crystal	space group	theory	remark	mixing enthalpy with respect to C2/m GaNbO₄ and C2/m GaTaO₄ [meV/atom]
ordered GaTa₀.₅Nb₀.₅O₄	Cm, No. 8	r2SCAN+D3(BJ)	doubtful: it includes the strain energy of another functional's geometry	0.148